Calculated properties

[r²SCAN ΔSCF] metal-insulator-metal stack of monoclinic (010) HfO₂ with (001) TiN electrodes, Hf atom (bonded to 6 O at 1.96 to 2.25 Å and 1 N at 2.88 Å; 2.8 Å from the defect's centre; 2.8 Å into the monoclinic HfO2(010) from the electrode's outer plane) at an O vacancy (2.0 Å into the monoclinic HfO2(010) from the electrode's outer plane) in a stack (remark: atoms' shifts narrowly missed their lab check; one small model of the interface; the stack has a lower, rebuilt form; the oxide's binding energies are probably too high): EB^F(Hf 4f, solid) − EB^V(Hf 4f, HfF₄ gas) = -8.57 eV